Relaxed structures from a DFT study of Au on Si's site next to C on Si's site in Si (Fd-3m)

They can include metastable forms and reference structures, such as a clean host or a free molecule. Learned potentials proposed many of the starting structures, and made any amorphous part.

A periodic cell (AuCSi254, charge +1), relaxed in r2SCAN:
256
Lattice="-10.8885 10.8885 10.8885 10.8885 -10.8885 10.8885 10.8885 10.8885 -10.8885" pbc="T T T"
Si 10.89 10.885 -10.884
Si 9.526 9.524 -9.524
Si 8.167 10.888 -8.163
Si 14.967 6.807 -6.807
Si 6.819 9.526 -6.792
Si 12.246 9.523 -6.803
Si 10.89 5.446 -5.437
Si 8.186 8.165 -5.425
Si 5.454 10.889 -5.437
Si 4.086 4.084 -4.082
Si 9.526 4.082 -4.084
Si 14.971 4.093 -4.073
Si 6.812 6.801 -4.081
Si 12.257 6.809 -4.071
Si 4.086 9.531 -4.082
Si 6.82 12.255 -4.075
Si 9.566 9.522 -4.049
Si 10.89 2.729 -2.72
Si 8.177 5.447 -2.719
Si 13.619 5.463 -2.703
Si 5.446 8.164 -2.725
Si 10.949 8.176 -2.664
Si 2.722 10.891 -2.723
Si 8.188 10.884 -2.705
Si 5.445 13.63 -2.742
Si 4.086 1.359 -1.356
Si 14.967 1.36 -1.359
Si 20.414 1.357 -1.351
Si 1.364 4.085 -1.351
Si 6.812 4.085 -1.365
Si 12.257 4.095 -1.357
Si 17.702 4.067 -1.37
Si 4.086 6.805 -1.361
Si 9.547 6.812 -1.354
Si 1.362 9.531 -1.359
Si 6.809 9.527 -1.36
Si 4.084 12.262 -1.375
Si 5.452 0.003 0.003
Si 16.332 0.001 0
Si 2.725 2.72 0.004
Si 8.186 2.741 -0.001
Si 13.611 2.725 0.002
Si 19.055 2.718 0.005
Si 0.004 5.444 0.005
Si 5.446 5.441 -0.002
Si 10.948 5.502 0.01
Si 2.72 8.166 0
Si 8.17 8.165 -0.001
Si -0.004 10.887 0.002
Si 5.441 10.892 -0.008
Si 2.721 13.617 -0.01
Si 2.718 19.046 0.003
Si 12.362 6.89 1.349
Si 4.083 -1.361 1.361
Si 9.526 -1.358 1.358
Si 14.971 -1.362 1.361
Si 1.358 1.363 1.364
Si 6.819 1.374 1.36
Si 12.246 1.363 1.357
Si 17.692 1.36 1.365
Si 4.086 4.084 1.364
Si 9.566 4.117 1.356
Si 14.978 4.089 1.354
Si 1.362 6.807 1.365
Si 6.809 6.806 1.361
Si 4.083 9.527 1.361
Si 9.527 9.531 1.365
Si 6.8 12.248 1.358
Si 1.358 12.252 1.357
Si 4.08 14.972 1.358
Si 1.348 17.68 1.36
Si 5.444 -2.722 2.724
Si 10.89 -2.718 2.719
Si 16.341 -2.72 2.725
Si 2.721 0.001 2.723
Si 8.167 0.003 2.722
Si 13.61 0.001 2.723
Si -0.006 2.728 2.724
Si 5.454 2.729 2.723
Si 10.89 2.725 2.722
Si 16.331 2.725 2.721
Si 2.722 5.443 2.725
Si 13.614 5.449 2.718
Si 8.188 5.461 2.717
Si -0.004 8.168 2.721
Si 5.441 8.158 2.725
Si 10.942 8.208 2.699
Si 2.721 10.889 2.723
Si 8.161 10.89 2.724
Si -0.003 13.609 2.722
Si 5.44 13.609 2.719
Si 2.719 16.331 2.722
Si -0.007 19.044 2.723
Si 9.525 -4.073 4.08
Si 14.974 -4.079 4.082
Si 6.803 -1.357 4.082
Si 12.247 -1.358 4.086
Si -1.362 1.363 4.086
Si 4.087 1.364 4.086
Si 9.526 1.363 4.085
Si 14.976 1.363 4.086
Si 1.359 4.084 4.086
Si 6.82 4.092 4.089
Si 12.256 4.084 4.076
Si -1.374 6.809 4.076
Si 4.084 6.791 4.096
Si 9.558 6.83 4.084
Si 1.358 9.523 4.086
Si 6.8 9.524 4.082
Si -1.363 12.242 4.076
Si 4.08 12.252 4.086
Si 9.494 12.263 4.097
Si 1.358 14.973 4.085
Si 6.795 14.973 4.08
Si -1.37 17.679 4.089
Si 2.723 -2.721 5.448
Si 8.166 -2.717 5.44
Si 13.614 -2.718 5.443
Si 0.001 0 5.447
Si 5.442 -0.001 5.448
Si -2.724 2.729 5.442
Si 2.722 2.72 5.447
Si 13.61 2.725 5.443
Si -0.007 5.446 5.442
Si 10.896 5.446 5.436
Si -2.78 8.176 5.384
Si 8.172 8.169 5.438
Si -0.003 10.888 5.443
Si 5.44 10.885 5.443
Si -2.725 13.602 5.436
Si 5.439 16.332 5.44
Si 10.876 -5.424 5.456
Si 10.882 0.001 5.45
Si 8.164 2.72 5.451
Si 5.445 5.424 5.464
Si 2.721 8.156 5.451
Si 2.72 13.616 5.45
Si 8.146 13.622 5.456
Si 9.525 -6.803 6.808
Si 6.814 -4.092 6.789
Si 12.253 -4.073 6.807
Si 4.09 -1.368 6.811
Si 9.517 -1.361 6.815
Si 1.368 1.354 6.807
Si 6.801 1.353 6.818
Si 12.247 1.363 6.806
Si 4.088 4.044 6.84
Si -1.361 4.082 6.807
Si 9.528 4.084 6.805
Si 14.976 4.117 6.766
Si -4.091 6.812 6.785
Si 1.355 6.79 6.814
Si 6.809 6.798 6.807
Si 12.248 6.83 6.775
Si -1.396 9.522 6.766
Si 4.079 9.524 6.806
Si 9.526 9.524 6.807
Si 6.795 12.246 6.807
Si -4.108 12.25 6.775
Si 1.358 12.251 6.806
Si 13.615 5.461 8.145
Si -0.02 8.165 8.146
Si -2.74 10.884 8.145
Si 10.876 -8.155 8.187
Si 8.168 -5.446 8.165
Si 13.605 -5.444 8.166
Si 5.463 -2.741 8.152
Si 10.892 -2.717 8.166
Si 2.726 -0.004 8.172
Si 8.147 -0.009 8.185
Si 0.008 2.714 8.169
Si 5.434 2.662 8.224
Si 10.881 2.72 8.168
Si -2.726 5.447 8.156
Si 2.727 5.422 8.184
Si 8.163 5.433 8.17
Si -5.443 8.165 8.163
Si 5.446 8.164 8.164
Si 10.894 8.169 8.16
Si -8.168 10.89 8.172
Si 2.719 10.888 8.165
Si 8.166 10.894 8.166
Si -5.448 13.604 8.16
Si 5.439 13.606 8.166
Si 4.11 -4.066 9.545
Si 9.543 -4.092 9.518
Si 6.788 -1.389 9.544
Si 9.515 1.353 9.531
Si -4.08 4.085 9.521
Si 6.798 4.063 9.535
Si 12.244 4.092 9.513
Si -6.806 6.806 9.524
Si -1.363 6.801 9.521
Si 4.083 6.801 9.528
Si 9.525 6.798 9.524
Si -9.526 9.524 9.532
Si -4.084 9.527 9.524
Si 1.348 9.526 9.514
Si 6.805 9.524 9.527
Si -1.37 12.255 9.513
Si 1.474 -1.373 9.613
Si 4.095 1.248 9.613
Si -1.331 1.362 9.552
Si 1.36 4.052 9.552
Si 5.463 -5.459 10.87
Si 8.181 -2.741 10.87
Si 0.054 -0.024 10.93
Si -2.716 2.716 10.892
Si 2.745 2.668 10.93
Si 8.108 2.662 10.898
Si -5.442 5.441 10.886
Si 0.006 5.438 10.892
Si 5.445 5.44 10.887
Si 10.869 5.424 10.888
Si -2.72 8.164 10.886
Si 2.718 8.169 10.88
Si 8.169 8.164 10.886
Si -0.007 10.889 10.878
Si 2.996 -2.583 11.028
Si 5.305 -0.275 11.028
C 4.25 -1.529 12.082
Si 9.517 -6.796 12.25
Si 6.788 -4.066 12.222
Si 9.521 -1.368 12.243
Si 6.72 1.248 12.238
Si 9.493 4.044 12.245
Si -1.363 4.084 12.247
Si -4.083 6.805 12.246
Si 1.362 6.81 12.247
Si 6.804 6.801 12.25
Si 1.364 1.358 12.349
Si 4.079 4.083 12.254
Si 5.305 -2.583 13.336
Au 2.974 -0.252 13.359
Si 8.147 -5.425 13.602
Si 8.161 -0.004 13.607
Si 5.402 2.668 13.587
Si -2.722 5.444 13.616
Si 2.72 5.449 13.612
Si 8.149 5.422 13.606
Si -0.008 2.729 13.652
Si 4.095 -3.998 14.859
Si 6.72 -1.373 14.859
Si 6.801 -6.793 14.964
Si 1.364 -1.261 14.969
Si 3.983 1.358 14.969
Si 1.347 4.116 14.986
Si 6.78 4.052 14.973
Si 5.434 -5.387 16.272
Si 2.745 -2.681 16.279
Si -0.008 0.041 16.34
Si 5.402 -0.024 16.279
Si 2.681 2.729 16.34
Si 5.441 5.438 16.327
Si 4.079 -1.357 17.694
Si 1.347 1.375 17.727

A periodic cell (AuCSi254, net moment 1 μB), relaxed in r2SCAN:
256
Lattice="-10.8885 10.8885 10.8885 10.8885 -10.8885 10.8885 10.8885 10.8885 -10.8885" pbc="T T T"
Si 9.529 6.802 -6.802
Si 14.969 6.806 -6.801
Si 6.807 9.527 -6.804
Si 12.249 9.524 -6.805
Si 9.526 12.247 -6.808
Si 6.807 14.965 -6.792
Si 10.892 5.447 -5.434
Si 8.17 8.165 -5.439
Si 10.885 10.887 -5.447
Si 8.169 13.605 -5.44
Si 6.806 6.801 -4.084
Si 12.253 6.813 -4.065
Si 9.534 9.528 -4.074
Si 6.8 12.248 -4.085
Si 14.967 4.127 -4.041
Si 10.893 2.734 -2.716
Si 16.331 2.757 -2.691
Si 8.172 5.444 -2.722
Si 13.622 5.509 -2.653
Si 5.443 8.163 -2.726
Si 10.903 8.176 -2.701
Si 8.158 10.888 -2.726
Si 5.442 13.615 -2.727
Si 14.971 1.373 -1.353
Si 6.807 4.066 -1.383
Si 4.083 6.79 -1.378
Si 9.535 6.81 -1.357
Si 1.365 9.528 -1.365
Si 6.802 9.525 -1.361
Si 4.082 12.252 -1.363
Si 9.509 12.258 -1.369
Si 6.799 14.974 -1.36
Si 4.077 17.695 -1.365
Si 12.255 4.104 -1.35
Si 5.447 0.004 -0.003
Si 10.886 0.004 -0.003
Si 16.335 0.003 -0.004
Si 2.723 2.719 -0.007
Si 8.183 2.739 -0.004
Si 13.613 2.738 0.008
Si 0 5.448 0
Si 5.445 5.432 -0.014
Si 10.94 5.505 0.013
Si 2.727 8.162 -0.009
Si 8.166 8.167 0.001
Si 0.008 10.893 -0.004
Si 5.444 10.89 -0.001
Si 2.722 13.616 -0.003
Si 8.158 13.615 0.001
Si 2.713 19.051 -0.002
Si 9.527 -1.358 1.362
Si 14.97 -1.358 1.363
Si 1.361 1.361 1.357
Si 6.815 1.37 1.357
Si 12.247 1.369 1.362
Si 17.69 1.365 1.362
Si -1.359 4.089 1.363
Si 4.086 4.078 1.355
Si 9.556 4.117 1.356
Si 14.969 4.105 1.38
Si 1.369 6.806 1.358
Si 6.805 6.8 1.355
Si 12.327 6.906 1.36
Si -1.344 9.533 1.357
Si 4.084 9.527 1.361
Si 9.529 9.532 1.357
Si 1.365 12.254 1.361
Si 6.802 12.251 1.364
Si 4.082 14.975 1.362
Si 1.347 17.682 1.358
Si 5.443 -2.724 2.723
Si 10.886 -2.722 2.725
Si 16.332 -2.723 2.724
Si 2.722 -0.002 2.723
Si 8.165 0.001 2.723
Si 13.601 0.002 2.726
Si 19.053 0.001 2.719
Si 0.002 2.724 2.725
Si 5.446 2.719 2.721
Si 10.885 2.729 2.723
Si 16.331 2.728 2.725
Si 2.728 5.443 2.718
Si 8.166 5.443 2.723
Si 13.613 5.477 2.731
Si 0.01 8.167 2.722
Si 5.445 8.165 2.724
Si 10.887 8.167 2.721
Si 2.727 10.898 2.727
Si 8.166 10.888 2.721
Si -0.005 13.607 2.72
Si 5.443 13.615 2.725
Si -2.724 16.327 2.724
Si 2.717 16.333 2.723
Si -0.002 19.053 2.722
Si -2.71 5.448 2.759
Si 9.528 -4.086 4.087
Si 6.804 -1.362 4.087
Si 12.235 -1.358 4.095
Si 4.087 1.355 4.084
Si 9.522 1.364 4.088
Si 14.965 1.364 4.082
Si 1.374 4.078 4.081
Si 6.805 4.078 4.086
Si 12.246 4.095 4.082
Si -1.321 6.791 4.099
Si 4.087 6.801 4.087
Si 9.523 6.808 4.081
Si 1.369 9.531 4.083
Si 6.805 9.534 4.089
Si -1.367 12.242 4.078
Si 4.083 12.267 4.099
Si 1.357 14.973 4.089
Si 13.605 -2.723 5.445
Si 16.328 0.001 5.44
Si 2.728 2.719 5.443
Si 13.604 2.729 5.442
Si 10.878 5.444 5.444
Si -2.711 8.132 5.438
Si 2.728 8.17 5.445
Si 8.166 8.166 5.445
Si 13.617 8.157 5.406
Si 0 10.89 5.44
Si -2.726 13.603 5.435
Si 5.444 -5.44 5.452
Si 2.722 -2.72 5.452
Si 8.164 -2.724 5.451
Si 5.441 -0.006 5.452
Si 10.864 -0.001 5.466
Si 8.158 2.714 5.455
Si 0.026 5.432 5.457
Si 5.444 5.436 5.453
Si 5.445 10.903 5.456
Si 2.724 13.636 5.469
Si 9.525 -6.803 6.811
Si 6.799 -4.077 6.814
Si 12.244 -4.088 6.805
Si 4.076 -1.357 6.819
Si 9.489 -1.358 6.842
Si 14.97 -1.362 6.802
Si 1.353 1.367 6.795
Si 6.795 1.353 6.822
Si 12.241 1.364 6.807
Si -1.36 4.083 6.806
Si 4.084 4.07 6.819
Si 9.52 4.08 6.808
Si 14.968 4.09 6.798
Si -4.082 6.794 6.81
Si 1.374 6.808 6.81
Si 6.805 6.802 6.81
Si 12.248 6.806 6.79
Si -1.359 9.526 6.798
Si 4.086 9.533 6.81
Si 9.556 9.533 6.772
Si -4.087 12.204 6.753
Si 1.36 12.258 6.809
Si 6.807 12.272 6.823
Si -1.363 14.968 6.804
Si 13.612 -5.468 8.142
Si 8.183 10.892 8.15
Si -5.445 13.58 8.132
Si 8.162 -5.434 8.176
Si 5.441 -2.719 8.182
Si 10.882 -2.72 8.172
Si 2.703 0.015 8.162
Si 8.104 -0.014 8.231
Si 13.611 0.003 8.162
Si -0.005 2.724 8.165
Si 5.432 2.698 8.191
Si 10.874 2.717 8.172
Si -2.72 5.441 8.171
Si 2.728 5.446 8.17
Si 8.158 5.434 8.174
Si 13.604 5.447 8.159
Si -5.446 8.164 8.159
Si 0.001 8.164 8.164
Si 5.446 8.167 8.169
Si 10.888 8.166 8.157
Si -2.727 10.882 8.153
Si 2.723 10.896 8.169
Si 9.526 -9.519 9.524
Si 12.248 -6.809 9.52
Si 9.519 -4.077 9.539
Si 9.509 1.353 9.537
Si 1.353 4.094 9.522
Si 6.796 4.067 9.536
Si 12.241 4.082 9.524
Si -1.363 6.808 9.529
Si 4.087 6.805 9.533
Si 9.524 6.801 9.523
Si -4.087 9.527 9.523
Si 1.361 9.531 9.528
Si 6.815 9.532 9.519
Si -6.806 12.242 9.515
Si -1.362 12.253 9.519
Si 6.801 -6.754 9.574
Si 4.073 -3.968 9.629
Si 6.7 -1.356 9.624
Si 1.375 -1.341 9.552
Si 4.064 1.333 9.556
Si 8.161 -8.154 10.895
Si 8.15 -2.704 10.914
Si -0.019 0.017 10.872
Si 2.703 2.727 10.874
Si 8.104 2.659 10.903
Si -5.448 5.449 10.887
Si -0.004 5.448 10.89
Si 5.441 5.437 10.895
Si 10.865 5.424 10.889
Si -2.724 8.17 10.887
Si 2.721 8.166 10.89
Si 8.166 8.165 10.886
Si 5.433 -5.359 10.966
Si 2.854 -2.452 11.044
Si 5.169 -0.158 11.049
C 3.893 -1.19 12.081
Si 1.374 1.338 12.23
Si 6.701 1.267 12.246
Si 9.49 4.048 12.247
Si -1.355 4.074 12.249
Si 4.075 4.071 12.246
Si -4.082 6.804 12.25
Si -6.807 9.526 12.246
Si 9.527 9.527 12.247
Si 1.36 6.805 12.253
Si 6.804 6.802 12.251
Si 6.841 -4.018 12.36
Si 2.853 -0.153 13.341
Au 5.225 -2.466 13.353
Si 8.154 -0.019 13.594
Si 0.014 2.702 13.601
Si 5.441 2.708 13.608
Si -2.718 5.44 13.612
Si 2.722 5.438 13.609
Si 4.125 -4.061 14.941
Si 6.844 -1.466 14.902
Si 1.439 -1.36 14.871
Si 4.073 1.262 14.857
Si -1.353 1.358 14.967
Si -4.083 4.085 14.977
Si 1.364 4.066 14.964
Si 6.799 4.076 14.965
Si 4.08 6.802 14.971
Si 5.434 -0.076 16.246
Si 5.443 -5.431 16.318
Si 0.052 -0.012 16.272
Si -2.717 2.722 16.334
Si 2.733 2.655 16.268
Si 0.003 5.435 16.331
Si 5.444 5.437 16.329
Si 4.082 -1.38 17.669
Si 1.366 1.35 17.673
Si 4.078 4.042 17.651
Si 2.726 -0.009 19.037
Si 0.004 2.717 19.043
Si 1.36 -1.362 20.407
Si -0.002 0.002 21.772
